First-principles data

crystal	symmetry	theory	remark	heat of formation [eV atom⁻¹]
hexagonal TiSiC2	P6_3mc, No. 186	PET-OMat-S (machine-learned potential)	-	-0.1
hexagonal SrLiSb (strontium lithium antimonide)	P6_3/mmc, No. 194	DFT (LDA)	-	-1.0
tetragonal Ir8Si (iridium silicide)	I4/mmm, No. 139	optB88-vdW	doubtful: it includes the strain energy of another functional's geometry	0.1
MnCo7	P-6m2	DFT-r2SCAN	doubtful	0.0
orthorhombic VMoB2 (vanadium molybdenum boride)	Amm2, No. 38	RPA@PBEsol	doubtful: it includes the strain energy of another functional's geometry	-0.7
hexagonal V4NiGaC2 (vanadium nickel gallium carbide)	P-6m2, No. 187	DFT-PBEsol	-	-0.5
rhombohedral Sn2Ge3SSe4	R3m, No. 160	mBEEF	doubtful: it includes the strain energy of another functional's geometry	-0.2
tetragonal La2AsN	P4/mmm, No. 123	r2SCAN+D3(BJ)	-	-1.4